DFT results

According to r2SCAN meta-GGA, tetragonal Hf0.5Zr0.5O2 in P42/nmc with Ge at 6.25% of the cation sites and uncompensated O vacancies at 1.56% of the O sites (unstressed, disorder represented by a single Hf15Zr15Ge2O63 quasirandom cell) (remark: not checked against measurements; the tetragonal cell is distorted, and is tetragonal only on average) has a shortest edge length of the pseudo-cubic unit cell of 5.075 angstrom, an intermediate axis length of the pseudocubic unit cell of 5.080 angstrom and a longest pseudocubic lattice parameter of 5.218 angstrom. According to r2SCAN meta-GGA, non-polar orthorhombic (Pbcn) Hf0.5Zr0.5O2 with Ge on 3.12% of the cation sites (stress-free, one quasi-random Zr16Hf15GeO64 cell) (remark: not checked against measurements) has an E − E_Pca2_1 of 32.7 meV per formula unit. According to r2SCAN ΔSCF, an O atom (neighbours Ga at 1.85 Å (which has 4 O), Ga at 1.91 Å (5 O), Ga at 2.05 Å (5 O); 2.34 Å from the defect) at an O vacancy (charge +2; the missing O was bonded to 1 In and 2 Ga; nearest metals Ga at 2.1 Å, Ga at 2.3 Å, Ga at 2.5 Å, In at 2.9 Å and Ga at 2.9 Å) in amorphous indium gallium zinc oxide with an atomic ratio of In:Ga:Zn = 1:4:1 (remark: not checked against measurements; a learned potential made the glass; without the cell's charged background, about 0.2 eV higher per unit of positive charge) has a core-electron binding energy shift ΔCEBE of O 1s from the O mean in the defect-free film of 0.54 eV. According to r2SCAN meta-GGA, the oxygen vacancy after N addition in the near-interface region of Al2O3 (amorphous) on In2O3(001) (bixbyite) (within non-crystalline Al2O3, 1.9 Å from interface no. 1) (remark: one site in one model; one charge is only metastable; the glass itself may hold the carrier; the same calculation in HSE06 missed its lab check) has an ε(0/-1) relative to the valence band maximum of bixbyite In2O3 of 2.24 eV. According to r2SCAN-D4//ωB97X-D3(BJ), the gas-phase dissociative electron attachment e⁻ + Ta(NtBu)Cl → TaCl + NtBu⁻ (remark: not checked against measurements; includes a large, rough spin-orbit shift; a ground state's spin is unsure) has a 0 K thermochemical threshold energy of 5.81 eV. According to DD-PBE0 on r2SCAN geometries, one excess In atom in hydrogenated a-SiN at 20 at.% H (charge 0 e, most stable site in each amorphous cell, cell-averaged) (remark: not checked against measurements; the glass is a bond-switching model; the guest binds to a flaw of the glass in some cells) has an insertion energy relative to an isolated In atom of -0.20 eV. At the r2SCAN+rVV10 level, a surface W atom (bonded to H and 10 W, and to C of the adsorbate; level with the adsorbate-free surface's top heavy atom; one of 4 alike) beside reacted HfCp2Me2 (split into C10H10Hf (on W) and 2 × CH3 (on W)) on pristine W(110) (at a coverage of 0.88/nm²) (remark: other products may be lower) shows a W–H bond length of 2.00 angstrom, a lower end of the W–W bond-length range of 2.69 angstrom, a longest W–W bond length of 3.18 angstrom and a W–C bond length to the adsorbate of 2.40 angstrom. According to RPBE//rev-vdW-DF2, the reaction WO2F2* → WOF2* + O* on Si-terminated tetragonal WSi2(112) (remark: this method puts whole depositions too far uphill; the surface itself rearranges) has a ΔrE for separately adsorbed species of 1.03 eV.